Calculated properties

Pt3CuNiAl3 (I4mm), +2% (100) biaxial strain
functional: DFT (PBEsol)
electronic DOS in a window of about ±0.4 eV centered on the Fermi energy: 0.471 states/eV per atom
ΔE vs. the undeformed cell: 8.269 meV/atom
mean in-plane normal stress in the tension-positive convention: 5.219 GPa

Au3Ni4 (C2/m), ferromagnetic (010) planes stacked antiferromagnetically
functional: DFT (r2SCAN)
electronic DOS in a window of about ±0.4 eV centered on the Fermi energy: 1.210 states/eV per atom
maximum atom-resolved spin moment: 0.431 μ_B
energy with respect to the ferromagnetically initialized state: 42.70 meV per Ni atom

Ge3Bi2Te6 (R3m)
functional: HSE12
electronic DOS in a window of about ±0.4 eV centered on the Fermi energy: 0.167 states/eV per atom

W3Te4 (P63/m)
functional: r²SCAN+SOC
electronic DOS in a window of about ±0.4 eV centered on the Fermi energy: 0.566 states/eV per atom

HfZrPd6 (P4/mmm)
functional: HSE03
remark: doubtful: the average over energy may be far from the value at the Fermi level itself, and can even change the other way
electronic DOS in a window of about ±0.4 eV centered on the Fermi energy: 0.480 states/eV per atom

Fe2Pd5 (C2/c)
functional: EV93
electronic DOS in a window of about ±0.4 eV centered on the Fermi energy: 0.797 states/eV per atom
spin polarization near EF: -62.11 %
maximum atom-resolved spin moment: 3.208 μ_B

HfSnTe4 (P-3m1), under 8 GPa pressure
functional: BEEF-vdW
electronic DOS in a window of about ±0.4 eV centered on the Fermi energy: 0.432 states/eV per atom

RhSn2 (Pnma)
functional: DFT (PBEsol)
electronic DOS in a window of about ±0.4 eV centered on the Fermi energy: 0.470 states/eV per atom